At the HSE level, In on Ga's site next to a vacancy of N in wurtzite GaN (P63mc) (charge +2, spin 1/2, about Cs symmetry, nucleus: Ga with 3 N at 1.88 Å, 3.38 Å from the atom with the most spin) (remark: the isotropic part lacks core polarization) shows a smallest-magnitude principal value of the ⁶⁹Ga hyperfine tensor of -19.4 MHz, a ⁶⁹Ga principal hyperfine coupling constant (second largest in magnitude) of -56.0 MHz and a gallium-69 hyperfine parameter along the principal axis of strongest coupling of -56.1 MHz.
At the HSE level, a Cd atom occupying a Ga lattice site (Cd_Ga) in beta-Ga2O3 (C2/m) (charge 0, spin 1/2, on the Ga site with 6 O at a mean 2.00 Å, about C1 symmetry, nucleus: Ga with 6 O at 1.94 to 2.03 Å, 2.02 Å from the atom with the most spin) (remark: the isotropic part lacks core polarization) shows a smallest-magnitude principal value of the ⁶⁹Ga hyperfine tensor of -44.9 MHz, a ⁶⁹Ga principal hyperfine coupling constant (second largest in magnitude) of -45.4 MHz and a gallium-69 hyperfine parameter along the principal axis of strongest coupling of -45.5 MHz.